DFT results

Crystal  Space group  Functional  Energy spacing of the two uppermost valence bands [eV]
Dy$_{2}$GeI$_{2}$  P-3m1  r2SCAN+rVV10  0.00
KF·4H$_{2}$O  P2$_{1}$/c  r2SCAN+rVV10  0.00